First-principles data

compound & symmetry & functional & absorption cross section per particle volume (C$_{abs}$/V) for a small sphere immersed in water, 400 to 700 nm [μm²/μm³] & absorption cross section per particle volume (C$_{abs}$/V) for a small sphere immersed in water, 700 to 1350 nm [μm²/μm³] \\
\hline
AgMg$_8$Sc$_2$ & P4/mmm & r²SCAN & 18 & 5.1 \\
ScZr2InC & P4/mmm & r²SCAN & 8.7 & 3.6 \\